First-principles data

r2SCAN+rVV10 run on trigonal Mo2ZrO8 (P-31c) finished: splitting of the top two valence bands = 0.00 eV